First-principles data

Compound  Symmetry  Case  Functional  Remark  Result
Ni2 Pd1 Pt1 Si2  P4mm  -  HSE  -  average DOS within approximately ±0.2 eV of the Fermi level 0.103 states/eV per atom; arithmetic mean of the Voigt and Reuss shear moduli 83.81 GPa; VRH Young's modulus 223.0 GPa; elastic stiffness coefficient c11 281.9 GPa; elastic stiffness coefficient c12 190.4 GPa; elastic stiffness coefficient c13 162.9 GPa
In2 S3 Sb2 Se3  R3m  -  PET-OMat-S+D3(BJ) (machine-learned potential)  -  lowest optical phonon frequency at Γ (imaginary shown as negative) 23.99 cm^-1
KLiPdO2  C2/m  -  GGA-PBEsol  -  electron band mass 1.41 m0
Mg2 Mo1 Se8 W1  C2  -  r2SCAN+rVV10  doubtful: the cell and its end members may not have kept one structure  E_mix (ref. MgWSe4 and MgMoSe4, both C2/c) -0.116 meV per atom
LaYAgZn  F-43m  -  r²SCAN  -  average DOS within approximately ±0.2 eV of the Fermi level 0.782 states/eV per atom; Fermi velocity averaged over the Fermi surface 3.889 10⁵ m/s; direction-averaged Drude plasma frequency 3.863 eV; orientationally averaged ρλ figure of merit 15.68 10⁻¹⁶ Ω m²
C4 V1 W3  Cmm2  -  GGA-PBEsol  -  θD from elastic constants 647.8 K
Ir1 Pt3  Pmmm  -  r2SCAN-L  -  formation energy 0.06 eV atom⁻¹
Mg2 Sb2 Yb1  P-3m1  -  GGA-PBEsol  -  average DOS within approximately ±0.2 eV of the Fermi level 2.663 states/eV per atom
O4 Pt1 Zr1  I41md  -  r²SCAN  without LO-TO splitting  highest phonon wavenumber at q = 0 (without LO–TO splitting) 765 cm^-1
Ni1 Ru2 W1  P4/mmm  -  r2SCAN+rVV10  -  volume 13.2 Å3/atom
Cu1 Eu2 Zn1  R3m  -  r2SCAN+D3(BJ)  -  volume 27.1 Å3/atom
Sr2CuIn3  Cm  on the lattice of Sr2AuIn3  HISS  -  theoretical electronic band gap 0.00 eV
C2 Si1 Ti1  P3m1  at 12 GPa  GGA-PBEsol  -  volume 10.7 Å3/atom
In1 Sc1 Se2  P63/mmc  ε_biax = +2% in the (0001) plane  evGW@r2SCAN  -  theoretical Eg^dir 2.502 eV
Ag1 Cd1 Ge1 Na1 Se4  I-4  uniaxial [100] strain of +1%, laterally clamped  HSE  without LO-TO splitting  highest phonon wavenumber at q = 0 (without LO–TO splitting) 277 cm^-1
Cl5 Cs1 Ga1 K1  Imm2  -  BLYP  doubtful: the cell and its end members may not have kept one structure  E_mix (ref. Cs2GaCl5 and K2GaCl5, both I4mm) 5.411 meV per atom